Calculated properties

CCSD(T)//ωB97X-D3(BJ) gives the Cu(NH3)⁺ + Cl + 2e⁻ channel in electron ionization of gaseous CuCl(NH3) (remark: not checked against measurements) a thermochemical threshold energy at 0 K of 10.79 eV. B2GP-PLYP-D3(BJ)//ωB97X-D3(BJ) predicts that the gas-phase dissociative ionization e⁻ + Al(NMe2)2 → Al(NMe2) + NMe2⁺ + 2 e⁻ (remark: not checked against measurements; a ground state's spin is unsure; the ion is taken intact, though it has a lower isomer) has a thermochemical threshold energy at 0 K of 10.82 eV. B2GP-PLYP-D3(BJ)//ωB97X-D3(BJ) gives dissociative electron attachment to gas-phase SiF2BrI yielding SiF2I⁻ + Br (remark: not checked against measurements) a thermochemical threshold energy at 0 K of 1.15 eV. B2GP-PLYP-D3(BJ)//ωB97X-D3(BJ) gives dissociative electron attachment to gas-phase TiCl(NH2)2 yielding Ti(NH2)2⁻ + Cl (remark: not checked against measurements; spin-contaminated) a thermochemical threshold energy at 0 K of 4.77 eV. ωB97M-V//ωB97X-D3(BJ) gives the gas-phase dissociative electron attachment e⁻ + HfMeF → HfF + CH3⁻ (remark: not checked against measurements; the spin-orbit correction may lower a closed shell slightly too much) a thermochemical threshold energy at 0 K of 2.86 eV. CCSD(T)//ωB97X-D3(BJ) predicts that the gas-phase dissociative ionization e⁻ + AsOF3 → AsOF2⁺ + F + 2 e⁻ (remark: not checked against measurements) has a thermochemical threshold energy at 0 K of 15.31 eV. PBE0-D3(BJ)//ωB97X-D3(BJ) predicts that the electron-induced dipolar dissociation of gaseous WF2Cl into Cl⁻ and WF2⁺ (remark: not checked against measurements) has a thermochemical threshold energy at 0 K of 9.06 eV. r2SCAN-D4//ωB97X-D3(BJ) gives the gas-phase ion-pair formation e⁻ + CuCl(CO) → Cu(CO)⁺ + Cl⁻ + e⁻ (remark: not checked against measurements) a thermochemical threshold energy at 0 K of 8.58 eV. r2SCAN-D4//ωB97X-D3(BJ) predicts that dissociative ionization of gaseous Ir(CO)2(NO) by electron impact to give Ir(CO)2 + NO⁺ + 2 e⁻ (remark: not checked against measurements) has a thermochemical threshold energy at 0 K of 12.18 eV. PBE0-D3(BJ)//ωB97X-D3(BJ) predicts that the gas-phase DEA reaction ScCl3(OH2) + e⁻ → ScCl2(OH2) + Cl⁻ (remark: not checked against measurements) has a thermochemical threshold energy at 0 K of 1.62 eV. B2GP-PLYP-D3(BJ)//ωB97X-D3(BJ) gives the gas-phase ion-pair formation e⁻ + SiF4(thf) → SiF4⁻ + THF⁺ + e⁻ (thf: tetrahydrofuran) (remark: not checked against measurements) a thermochemical threshold energy at 0 K of 9.97 eV. ωB97M-V//ωB97X-D3(BJ) predicts that dissociative ionization of gaseous TiHF2 into TiHF + F⁺ + 2 e⁻ by electron impact (remark: not checked against measurements) has a thermochemical threshold energy at 0 K of 23.76 eV. PBE0-D3(BJ)//ωB97X-D3(BJ) gives the gas-phase dissociative electron attachment e⁻ + AcOEt → CH3CHOC(O)CH3 + H⁻ (parent molecule: ethyl acetate) (remark: not checked against measurements) a thermochemical threshold energy at 0 K of 3.34 eV. PBE0-D3(BJ)//ωB97X-D3(BJ) gives the gas-phase dissociative ionization e⁻ + MoCp(allyl)(CO) → MoCp(allyl)⁺ + CO + 2 e⁻ (remark: not checked against measurements; a ground state's spin is unsure) a thermochemical threshold energy at 0 K of 7.98 eV. B2GP-PLYP-D3(BJ)//ωB97X-D3(BJ) predicts that the electron-induced dipolar dissociation of gaseous TiClBr3 into Br⁻ and TiClBr2⁺ (remark: not checked against measurements) has a thermochemical threshold energy at 0 K of 8.71 eV. B2GP-PLYP-D3(BJ)//ωB97X-D3(BJ) predicts that the gas-phase dissociative ionization e⁻ + RuBr4 → RuBr3 + Br⁺ + 2 e⁻ (remark: not checked against measurements) has a thermochemical threshold energy at 0 K of 14.10 eV. PBE0-D3(BJ)//ωB97X-D3(BJ) predicts that the gas-phase ion-pair formation e⁻ + TaH2 → TaH⁺ + H⁻ + e⁻ (remark: not checked against measurements; a ground state's spin is unsure) has a thermochemical threshold energy at 0 K of 9.47 eV. CCSD(T)//ωB97X-D3(BJ) gives dissociative ionization of gaseous Si(SiH3)F3 into Si(SiH3)F2 + F⁺ + 2 e⁻ by electron impact (remark: not checked against measurements) a thermochemical threshold energy at 0 K of 24.23 eV. B2GP-PLYP-D3(BJ)//ωB97X-D3(BJ) predicts that the gas-phase electron-impact dissociative ionization e + Os(OH)2 → Os(OH)⁺ + OH + 2e (remark: not checked against measurements; a ground state's spin is unsure) has a thermochemical threshold energy at 0 K of 12.69 eV. r2SCAN-D4//ωB97X-D3(BJ) predicts that the gas-phase dissociative ionization e⁻ + IrOI → IrO + I⁺ + 2 e⁻ (remark: not checked against measurements; includes a large, rough spin-orbit shift; a ground state's spin is unsure) has a thermochemical threshold energy at 0 K of 13.48 eV. PBE0-D3(BJ)//ωB97X-D3(BJ) gives the gas-phase dissociative electron attachment e⁻ + TiCl2(NEt2) → TiCl2 + NEt2⁻ (remark: not checked against measurements) a thermochemical threshold energy at 0 K of 2.77 eV. PBE0-D3(BJ)//ωB97X-D3(BJ) predicts that the gas-phase dissociative ionization e⁻ + Fe(CO)2(NO)2 → Fe(CO)2(NO)⁺ + NO + 2 e⁻ (remark: not checked against measurements) has a thermochemical threshold energy at 0 K of 9.13 eV. ωB97M-V//ωB97X-D3(BJ) gives the gas-phase dissociative electron attachment e⁻ + TaMeCl2 → TaCl2⁻ + CH3 (remark: not checked against measurements; a ground state's spin is unsure) a thermochemical threshold energy at 0 K of 1.41 eV. PBE0-D3(BJ)//ωB97X-D3(BJ) gives the gas-phase dissociative ionization e⁻ + MoCpCl(CO) → MoCpCl + CO⁺ + 2 e⁻ (remark: not checked against measurements) a thermochemical threshold energy at 0 K of 15.54 eV. B2GP-PLYP-D3(BJ)//ωB97X-D3(BJ) predicts that the gas-phase ion-pair formation e⁻ + RuMeF → RuF⁺ + CH3⁻ + e⁻ (remark: not checked against measurements) has a thermochemical threshold energy at 0 K of 10.73 eV. PBE0-D3(BJ)//ωB97X-D3(BJ) gives the gas-phase dissociative ionization e⁻ + MoPhCl5 → MoCl5 + Ph⁺ + 2 e⁻ (remark: not checked against measurements) a thermochemical threshold energy at 0 K of 8.99 eV. B2GP-PLYP-D3(BJ)//ωB97X-D3(BJ) predicts that dissociative ionization of gaseous B2Br4 into BBr2BBr + Br⁺ + 2 e⁻ by electron impact (parent molecule: diboron tetrabromide) (remark: not checked against measurements) has a thermochemical threshold energy at 0 K of 15.56 eV. CCSD(T)//ωB97X-D3(BJ) predicts that the gas-phase ion-pair formation e⁻ + Se(iPr)2 → Se(iPr)⁻ + iPr⁺ + e⁻ (remark: not checked against measurements) has a thermochemical threshold energy at 0 K of 8.12 eV. PBE0-D3(BJ)//ωB97X-D3(BJ) predicts that dissociative ionization of gaseous ReOF4 into ReOF3 + F⁺ + 2 e⁻ by electron impact (remark: not checked against measurements) has a thermochemical threshold energy at 0 K of 22.07 eV. PBE0-D3(BJ)//ωB97X-D3(BJ) predicts that dissociative ionization of gaseous NbF4(NCO) into NbF3(NCO) + F⁺ + 2 e⁻ by electron impact (remark: not checked against measurements) has a thermochemical threshold energy at 0 K of 22.50 eV. PBE0-D3(BJ)//ωB97X-D3(BJ) gives the gas-phase ion-pair formation e⁻ + SiPh(OMe)2 → SiPh(OMe)⁺ + OCH3⁻ + e⁻ (remark: not checked against measurements) a thermochemical threshold energy at 0 K of 9.34 eV. CCSD(T)//ωB97X-D3(BJ) predicts that the gas-phase ion-pair formation e⁻ + NHtBu → (CH3)2CNH⁺ + CH3⁻ + e⁻ (parent molecule: tert-butylaminyl radical) (remark: not checked against measurements) has a thermochemical threshold energy at 0 K of 9.68 eV.